- a free-standing (110) film of 8 cation layers cut from rutile (P42/mnm) SnO2, bare: r²SCAN+rVV10 (remark: not checked against measurements) surface energy σ (mean of both faces) 1.54 J/m^2, E − E_bulk(rutile, P42/mnm) 258.6 meV per cation, magnitude of the vacuum-level offset between the two faces 0.00 eV
- freestanding (001)-oriented tetragonal HfO2 (P42/nmc) thin film with a thickness of 6 cation layers, indexing cell 3.6 Å × 3.6 Å × 5.2 Å, HCl uptake of 2 per 25 Å² per side: PBEsol on r²SCAN+rVV10 geometries (remark: not checked against measurements) surface energy σ (mean of both faces, relative to the crystal and free HCl at 0 K) -0.18 J/m^2, relative energy (references: bulk monoclinic P21/c and free HCl, 0 K) 88.3 meV per cation, energy of the uncleaved crystal above the bulk monoclinic phase (space group P21/c) 134.8 meV per cation, adsorption energy per HCl relative to the bare film (negative if favorable) -1.285 eV
- slab model of the orthorhombic Pca21 ZrO2 (100) surface (free-standing, 6 cation layers), c as the polar axis, biaxial strain of +3%, no adsorbates: r²SCAN+rVV10 (remark: not checked against measurements; it may have no barrier to the lower form; only metastable) surface energy σ (mean of both faces, relative to the equally strained crystal) 1.90 J/m^2, total energy minus that of the strain-free bulk P21/c structure 655.8 meV per cation, energy relative to the most stable structure found for this film 123 meV per cation, magnitude of the vacuum-level offset between the two faces 0.16 eV
- slab model of the orthorhombic Pca21 Hf0.5Zr0.5O2 (111) surface (free-standing, 4 cation layers), polar axis: c, ordering: alternate Hf/Zr planes, supercell: 1×2, O²⁻ transferred from negative to positive face: 1 per 91 Å²: r²SCAN on r²SCAN+rVV10 geometries (remark: not checked against measurements) surface energy σ (mean of both faces) 1.35 J/m^2, relative energy ΔE referenced to monoclinic P21/c bulk 534.6 meV per cation, energy of the uncleaved crystal above the bulk monoclinic phase (space group P21/c) 54.6 meV per cation, per-pair energy of adding charges to the surfaces of the bare film (negative means energetically favourable) -0.326 eV, E_vac(P+ face) − E_vac(P− face) 0.18 eV
- cubic elemental rhodium (Fm-3m), (5 -1 1) facet, vicinal to (100), no surface reconstruction: r²SCAN+rVV10 on rescaled PBEsol geometries (remark: not checked against measurements) surface energy σ 3.09 J/m^2
- orthorhombic dinickel silicide (Pnma), (1 0 0) face, outer planes as cut: Ni/Ni/Ni/Ni at depths of 0.0/0.6/1.1/1.7 Å, axes: 5.0 × 3.7 × 7.0 Å: RPBE//rev-vdW-DF2 (remark: not checked against measurements) surface energy σ (at mid-range chemical potentials) 2.33 J/m^2
- trigonal Ni2Al3 (P-3m1), (10-11) face, outer planes as cut: Al/Al2/Ni/Ni at depths of 0.0/0.1/1.4/1.5 Å, axes: 4.0 × 4.0 × 4.9 Å: optB88-vdW//rev-vdW-DF2 (remark: not checked against measurements) surface energy σ (at mid-range chemical potentials) 1.56 J/m^2
- a free-standing (01-12) film of 8 cation layers cut from α (corundum, R-3c) Al2O3, indexed on a 4.8 × 4.8 × 13.0 Å cell, with 1 × (O replaced by 2 F) on each face per 24 Å² cell: PBEsol on r²SCAN+rVV10 geometries (remark: not checked against measurements) surface energy σ (mean of both faces, relative to the crystal and free HF and H2O at 0 K) 0.65 J/m^2, energy relative to the bulk α (corundum, R-3c) phase and free HF and H2O at 0 K 123.5 meV per cation, formation energy of the F-substituted slab from the clean slab and HF with loss of H2O, per O replaced by 2 F (negative if favourable) -1.795 eV, magnitude of the vacuum-level offset between the two faces 0.01 eV
- PtAl2 (Fm-3m), (221) surface, outer planes as cut: Pt/Al2/Pt/Al2 at depths of 0.0/0.5/1.0/1.5 Å: RPBE//rev-vdW-DF2 (remark: not checked against measurements) surface energy σ (at mid-range chemical potentials) 1.40 J/m^2
- orthorhombic Rh2Si (Pnma), (1 1 0) face, outer planes as cut: Rh/Rh/Rh/Rh at depths of 0.0/0.4/0.6/1.0 Å, axes: 5.5 × 3.9 × 7.4 Å: rev-vdW-DF2 (remark: not checked against measurements) surface energy σ (at mid-range chemical potentials) 2.72 J/m^2, surface energy σ (Si-poor limit) 2.57 J/m^2, surface energy σ (Si-rich limit) 2.87 J/m^2
- orthorhombic zirconium disilicide (Cmcm), (1 3 0) face, outer planes as cut: Si/Zr/Si/Si at depths of 0.0/0.2/0.3/1.2 Å, axes: 3.7 × 14.8 × 3.7 Å: optB88-vdW//rev-vdW-DF2 (remark: not checked against measurements) surface energy σ 1.62 J/m^2
- cubic ruthenium monoaluminide (Pm-3m), (1 0 0) face, outer planes as cut: Al/Ru/Al/Ru at depths of 0.0/1.5/3.0/4.5 Å: r²SCAN+rVV10//rev-vdW-DF2 (remark: not checked against measurements) surface energy σ (at mid-range chemical potentials) 1.89 J/m^2
- 4-cation-layer rutile (P42/mnm) GeO2(110) slab in vacuum, 2×1 lateral supercell (A = 36 Å²), top and bottom surfaces each carrying 1 NH3: r²SCAN+rVV10 (remark: not checked against measurements) surface energy σ (mean of both faces, relative to the crystal and free NH3 at 0 K) 0.64 J/m^2, total energy minus the energies of bulk rutile (P42/mnm) and isolated NH3 at 0 K 177.6 meV per cation, adsorption energy per NH3 relative to the bare film (negative if favorable) -1.759 eV
- orthorhombic nickel monosilicide (Pnma), (1 0 2) face, outer planes as cut: Si/Si/Ni/Si at depths of 0.0/0.1/0.3/0.4 Å, axes: 5.2 × 3.4 × 5.6 Å: optB88-vdW//rev-vdW-DF2 (remark: not checked against measurements) surface energy σ (at mid-range chemical potentials) 2.29 J/m^2
- nickel disilicide, (2 2 1) face, fluorite structure, unreconstructed, terrace ending in a whole Si-Ni-Si layer, vicinal to (111), third lowest-energy edge termination in PBEsol at midway chemical potentials, whose least coordinated atom is Si with 4 neighbours, with 1 more Si atom per period than the crystal and its terraces would have: LDA on rescaled PBEsol geometries (remark: not checked against measurements) surface energy σ (chemical potentials midway between the pure elements' limits) 1.61 J/m^2
- Al (Fm-3m), (701) surface, unreconstructed, vicinal to (100): LDA on rescaled PBEsol geometries (remark: not checked against measurements) surface energy σ 1.16 J/m^2 [expt.: Al (Fm-3m): mean surface energy = 0.98 J/m² (crystal-vapor)]